Simulation summary

The Mg_Hf–La_Hf complex in ZrHfO4 (Pc, No. 7) (polar orthorhombic phase, Hf and Zr in alternate (001) planes, charge 0, spin 1/2, about C1 symmetry, nucleus: Zr with 7 O at 2.04 to 2.30 Å, 2.1 Å from the atom with the most spin) was studied in r2SCAN on HSE06 geometries (remark: a lower, rearranged state exists; the isotropic part is numerically unsure by about 3 MHz; the isotropic part lacks core polarization; in a test radical the isotropic part was over 25% off the all-electron value), where its isotropic ⁹¹Zr HFCC equals 8.65 MHz.
Ti on Hf's site next to Zr on Hf's site in monoclinic HfO2 (P21/c) (charge +1, spin 1/2, about C1 symmetry, nucleus: Zr with 7 O at 2.03 to 2.24 Å, part of the defect, 2.24 Å from the atom with the most spin) was studied in HSE06 hybrid DFT (remark: hardly checked against measurements for such a metal; the isotropic part is numerically unsure by about 3 MHz; the isotropic part lacks core polarization), where its isotropic ⁹¹Zr HFCC equals 8.06 MHz.
Within r2SCAN on HSE06 geometries, the La_Zr–Ga_Zr complex in monoclinic ZrO2 (charge -1, spin 1/2, about C1 symmetry, nucleus: Zr with 7 O at 2.02 to 2.34 Å, 2.14 Å from the atom with the most spin) (remark: this charge is never the stable one; the isotropic part is numerically unsure by about 3 MHz; the isotropic part lacks core polarization; in a test radical the isotropic part was over 25% off the all-electron value) is found to have an isotropic ⁹¹Zr HFCC of 4.25 MHz.
The Zr_Ga–Li_Ga complex in monoclinic Ga2O3 (charge +1, spin 1, on the Ga site with 4 O at a mean 1.84 Å and the Ga site with 6 O at a mean 2.00 Å, about C1 symmetry, nucleus: Zr with 6 O at 2.03 to 2.17 Å, part of the defect, 4.85 Å from the atom with the most spin) was studied in PBEsol on HSE06 geometries (remark: the isotropic part is numerically unsure by about 3 MHz; the isotropic part lacks core polarization), where its isotropic ⁹¹Zr HFCC equals 0.07 MHz.
F on O's site next to interstitial H in ZrSiO4 (I41/amd) (charge +1, spin 1/2, about C1 symmetry, nucleus: Zr with 7 O at 2.12 to 2.49 Å and 1 F at 2.35 Å, with the most spin) was studied in HSE06 hybrid DFT (remark: hardly checked against measurements for such a metal; this charge is never the stable one; much of the isotropic part may be the PAW potential's error; the isotropic part is numerically unsure by about 3 MHz; the orbital term is left out, and may be large; the isotropic part lacks core polarization), where its isotropic ⁹¹Zr HFCC equals 165 MHz.
Within HSE06 hybrid DFT, the Zr_Si–Zr_Si complex in alpha-quartz SiO2 (P3_221, No. 154) (charge +1, spin 1/2, about C1 symmetry, nucleus: Zr with 4 O at 1.91 to 2.10 Å, part of the defect, 2.1 Å from the atom with the most spin) (remark: the isotropic part is numerically unsure by about 3 MHz; the isotropic part lacks core polarization) is found to have an isotropic ⁹¹Zr HFCC of 16.2 MHz.